DFT results

Q: What does HSE12s give for a (100)-oriented surface of tetragonal Mg3Si2 (space group P43212) (5.2 Å thick film)?
A: The density of states within about 0.2 eV of the Fermi level is 0.183 states/eV per atom.

Q: What does vdW-DF-cx give for a (001) film of WZrSi (≈8-Å-thick layer with the outermost Zr substituted by Hf, indices in the ordered crystal's lattice basis)?
A: The density of states within about 0.2 eV of the Fermi level is 0.640 states/eV per atom.

Task: estimate the N12 result for a (101)-oriented surface of tetragonal Cu4La3P4O2 (space group I4/mmm) (11.8 Å thick film).
Answer: density of states within about 0.2 eV of the Fermi level 0.338 states/eV per atom

Task: estimate the HSE06 hybrid DFT result for a (010)-oriented surface of monoclinic Cu3Ni2Pt (space group Cm) (5.2 Å thick film).
Answer: density of states within about 0.2 eV of the Fermi level 0.257 states/eV per atom, spin polarisation near the Fermi level 2.53 % and largest spin moment on one atom 1.020 μB

Task: estimate the r2SCAN meta-GGA result for rhombohedral Sb3Te2 (space group R-3m).
Answer: density of states within about 0.2 eV of the Fermi level 0.523 states/eV per atom

Q: What does r2SCAN meta-GGA give for a (110)-oriented surface of tetragonal Ni2PdCo (space group P4/mmm) (9.1 Å thick film)?
A: The density of states within about 0.2 eV of the Fermi level is 1.038 states/eV per atom, the spin polarisation near the Fermi level is -70.29 % and the largest spin moment on one atom is 2.151 μB.

Q: What does HSE06 hybrid DFT give for a (100) film of dicobalt germanide (approximately 7 Å thick, with Pt on the outermost Co sites)?
A: The density of states within about 0.2 eV of the Fermi level is 0.288 states/eV per atom, the spin polarisation near the Fermi level is 5.28 % and the largest spin moment on one atom is 1.973 μB.

Task: estimate the DFT (PBEsol) result for the (001) surface of La3NPBi (space group P21/m) (9.3 Å film).
Answer: density of states within about 0.2 eV of the Fermi level 0.205 states/eV per atom